Calculated properties

[HSE06+D3(BJ)//r2SCAN+rVV10] cluster of 6 cobalt atoms on the (101) face of α-cristobalite SiO2 bearing 4.9 NH2 groups per square nanometer, lowest-energy isomer identified, without surface reaction (remark: the same calculation in r2SCAN+rVV10 missed its lab check; may include a change of the surface itself; the program warned about an electronic state; the surface is metastable, as it has a lower form): Eb/n relative to isolated adatoms (positive = attractive) = 0.96 eV, Eb = (E_slab + n E_atom − E_cluster/slab)/n = 1.87 eV
[DD-PBE0 on HSE06 geometries] alpha-Al2O3 (R-3c), La on Al's site next to interstitial Cu, charge +3, spin 1, about C1 symmetry, nucleus: Cu with 6 O at 1.87 to 1.93 Å and 1 Al at 2.27 Å, part of the defect and with the most spin: N↑ − N↓ in the atom's Voronoi cell = 1.045 electrons
[LAK on r2SCAN geometries] amorphous oxide with a metal composition of In:Ga:Zn = 3:1:2, O atom (bonded to 1 In, 1 Ga and 2 Zn; 2.70 Å from the defect) at interstitial H (charge -1; as a hydroxyl; nearest metals Ga at 2.3 Å, Zn at 2.5 Å, In at 2.6 Å, In at 2.8 Å and Zn at 2.8 Å) (remark: such values missed their lab check; a learned potential made the glass; it may ionize in a larger cell; metals trap two of the electrons, and in HSE06 such forms are almost never as stable as charge +1): nuclear quadrupole coupling constant C_Q of ¹⁷O = -2.66 MHz
[PBEsol ΔSCF on r2SCAN+rVV10 geometries] F/AlN(0001) at θ = 0.75 F per surface Al, surface Al atom (bonded to 3 N; 1.9 Å below the adsorbate-free surface's top heavy atom) beside intact adsorbed InMe3, surface coverage 1.00 nm⁻² (remark: its lab check passed, but had no case like this; the slab has an unscreened polarization field; partly dissociated, with a bond stretched by over 18%; the slab's own field lowers the top's lines by roughly 0.55 eV against the substrate's; its calibration, in a metal, may not carry over; at best metastable, as a reacted form is lower; a bond of the surface opens): Al 2p3/2 BE (vs. E_vac of the adsorbate-free surface, one-point calibration to experiment) = 80.43 eV
[r2SCAN-D4//ωB97X-D3(BJ)] intermediate of the gas-phase silylation Ir(acac)(cod) + SiHCl3 → Ir(SiCl3)(cod) + Hacac, singlet, whose only reacting bonds are the old Ir-O and the new Ir-Si; Hacac: acetylacetone (enol), acac: acetylacetonate, cod: 1,5-cyclooctadiene (remark: not checked against measurements): enthalpy change from the free reactants at 298 K = -88.5 kJ mol⁻¹
[DD-PBE0 on HSE06 geometries] bixbyite In2O3, Mg_In–Sn_In center, charge +1, spin 1/2, on the In site with 6 O at a mean 2.18 Å and the In site with 6 O at a mean 2.19 Å, about C1 symmetry, nucleus: O with 1 Mg at 2.09 Å and 2 In at 2.29 Å, with the most spin: ¹⁷O isotropic hyperfine coupling constant = -46.5 MHz, uniaxial hyperfine constant b of the oxygen-17 nucleus (A∥ = a + 2b) = -113 MHz, oxygen-17 quadrupole coupling constant (QCC) = -12.9 MHz, N↑ − N↓ in the atom's Voronoi cell = 0.754 electrons
[r2SCAN+rVV10//rev-vdW-DF2] Ir(CH2CHCH2)3 adsorbed on the Ir(111) surface precovered with 5.6 × 10^14 CO/cm², simulation cell of 1.61 nm² in the surface plane (remark: the same calculation in rev-vdW-DF2 missed its lab check on clean surfaces): adsorption energy (negative values indicate binding) = -1.59 eV
[r2SCAN on HSE06 geometries] HfO2 (Pca21), N on O's site next to N on O's site, charge +1, spin 1/2, on the O site with 3 Hf at a mean 2.10 Å and the O site with 3 Hf at a mean 2.10 Å, about C1 symmetry, nucleus: Hf with 6 O at 2.04 to 2.25 Å and 1 N at 2.35 Å, 3.2 Å from the atom with the most spin (remark: the electron may be partly the host's own): N↑ − N↓ in the atom's Voronoi cell = 0.036 electrons
[ωB97M-V/SMD//B3LYP-D4] the aqueous cleavage of the Si-N bond of Si(NH2)2(OH)-NHSiH3 (a cluster model of silicon nitride) by OH⁻, 2 further explicit waters, etchant at 1 mol/L, associative path (remark: this method missed its lab check): electronic complexation energy (reactant complex minus separated reactants) = -67.3 kJ mol⁻¹, electronic energy of the first transition state (Si–O bond formation with hydrogen transfer) with respect to the isolated reactants = -8.1 kJ mol⁻¹, electronic energy of INT (adduct) relative to infinitely separated reactants = -62.2 kJ mol⁻¹, electronic energy of the second transition state (Si–N bond breaking with 2 hydrogen transfers) with respect to the isolated reactants = -15.2 kJ mol⁻¹, relative electronic energy of the product complex (separated reactants set to zero) = -88.5 kJ mol⁻¹
[CCSD(T)//ωB97X-D3(BJ)] the gas-phase dissociation TiF3(NMe2) → TiF2(NMe2) + F (remark: not checked against measurements; some of this molecule's thresholds have a large triples correction): bond dissociation energy (BDE) at 0 K = 5.94 eV
[PBEsol on rescaled r2SCAN geometries] Ta2N (#164), free-standing 0.62 nm diameter [10-10] nanowire, Ta8N4 per period, 12 atoms in total (remark: another spin state competes): largest local magnetic moment on any atom = 0.05 Bohr magnetons, minimum local magnetic moment (negative if antiparallel to the largest) = 0.00 Bohr magnetons, sum of local magnetic moments per 12-atom cell = 0.34 Bohr magnetons
[DFT (r2SCAN)] amorphous gallium-zinc oxide (5:1 Ga:Zn), O atom (bonded to 3 Ga; to 2 Ga and 1 Zn without the defect; 2.67 Å from the defect) at interstitial H (charge -1; as H on metal; nearest metals Ga at 1.5 Å, Zn at 2.2 Å, Ga at 2.7 Å, Ga at 3.0 Å and Ga at 3.3 Å) (remark: such values missed their lab check; a learned potential made the glass; usually not the lowest form at this charge; includes a lasting rearrangement of the glass; the sign means little, as η is near 1): nuclear quadrupole coupling constant C_Q of ¹⁷O = 5.28 MHz, asymmetry parameter of the nuclear quadrupole interaction = 0.95